Computed values

* Rb₂AgInSb₂ (Ibam): r2SCAN+rVV10 enthalpy of formation -0.43 eV per atom
* LaBi3Ge3Se3S9 (Cc): r2SCAN enthalpy of formation -0.66 eV per atom